With RPBE on r2SCAN geometries, we obtain for substitutional B on the Zr site in amorphous ZrB₂ (site average) (remark: not checked against measurements; a learned potential made the glass; some hops differ from the host atom's; some hops don't start from their lowest state; sites were chosen for an easy hop of the host's atom) a binding energy to a neighbouring Zr vacancy (positive if they attract) of -0.12 eV and an activation energy of the vacancy hop relative to Zr's own (barrier difference less binding) of -0.41 eV.
Calculations on substitutional Bi on the Zr site in amorphous Ni₅₀Zr₅₀ (site average) with PBEsol on r2SCAN geometries (remark: not checked against measurements; a learned potential made the glass; only 2 sites gave a value; sites were chosen for an easy hop of the host's atom) yield a binding energy to a neighbouring Zr vacancy (positive if they attract) of 0.12 eV and a barrier to hop into a neighbouring Zr vacancy of 0.20 eV.